{"compound": "hexagonal LiAlC", "space_group": "P63/mmc", "method": "GW (G₀W₀@PBE)", "computed band gap [eV]": 2.54}
{"compound": "orthorhombic TeOI2", "space_group": "Pmmn", "method": "evGW0@r2SCAN", "computed band gap [eV]": 2.25}